First-principles data

Task: estimate the rMS-RPBEl result for O substituting for F (site 4 of 5) in NaZr2VF11 (C2/m) (1 in 22).
Answer: calculated largest E<sub>g</sub> near the Fermi energy 1.819 eV and calculated energy of the lowest unoccupied state relative to the highest occupied state 0.000 eV

Task: estimate the HSE06 result for Ag incorporated on the Cu sublattice (Ag<sub>Cu</sub>) (site 1 of 2) in FrRbCu<sub>2</sub>Te<sub>2</sub> (Cm, monoclinic) (1/12 substitution).
Answer: calculated largest E<sub>g</sub> near the Fermi energy 1.205 eV and calculated energy of the lowest unoccupied state relative to the highest occupied state 1.205 eV

Task: estimate the HSE06 result for double perovskite Sc<sub>2</sub>MnNiO<sub>6</sub> (remark: not the ground state).
Answer: calculated largest E<sub>g</sub> near the Fermi energy 3.076 eV, calculated energy of the lowest unoccupied state relative to the highest occupied state 3.076 eV and max. atomic spin moment m<sub>s</sub> 3.005 μ_B

Q: What does HSE06 give for a neutral Hg-on-Mg antisite (site 2 of 2) in Mg2Cd4HgSe7 (R3m) (42-atom cell)?
A: The calculated largest E<sub>g</sub> near the Fermi energy is 1.144 eV and the calculated energy of the lowest unoccupied state relative to the highest occupied state is 1.144 eV.